First-principles data

Calculations on a vacant O site near the amorphous Al2O3/monolayer MoS2 interface (1.5 Å into the amorphous Al2O3 from interface 1) with HSE06+D3(BJ) (remark: one site in one model; one charge is only metastable; includes a wider rearrangement of the stack; a lower structure may be missing; this method missed its lab check) yield a transition level above valence band of monolayer MoS2 (+2/+1) of 3.48 eV and a transition level above valence band of monolayer MoS2 (+2/0) of 2.86 eV.

Calculations on SiH2CH3 adsorbed on Si-terminated PtSi(011) (axes b < a < c) precovered with 3.8 CH3 per nm² (1.58 nm² cell) with RPBE//rev-vdW-DF2 (remark: the same calculation in rev-vdW-DF2 missed its lab check on clean surfaces) yield a formation energy (against CH4(g), SiH4(g) and H2(g)) of 0.00 eV and a change in adsorption energy from the clean surface (positive if weaker) of 0.23 eV.

Calculations on metastable C54 TiSi2(001)/N-terminated wurtzite AlN(000-1) coincidence interface with As substituting for Si (substituting for Si 2.8 Å from the interface plane, one solute atom per 0.79 nm², matched at 4:9 surface cells, rotated by 0.1°, AlN strained by 2.5% and 1.9%, with a the shortest axis and c the longest) with r2SCAN (remark: not checked against measurements; an idealized interface, with no sites tried inside the AlN; the clean interface may be only metastable) yield a segregation energy from a substitutional site in bulk TiSi2 (negative if bound) of -0.03 eV.

Calculations on a surface Mo atom (bonded to 10 Mo, and to 4 C of the adsorbate; 0.2 Å above the adsorbate-free surface's top heavy atom) beside intact adsorbed CpH on bare Mo(110) (coverage 0.89 per nm²) with r2SCAN on r2SCAN+rVV10 geometries yield a Bader charge of Mo (ground state) of 0.44 e and a Bader charge of Mo (with the core hole, counting its charge) of -0.02 e.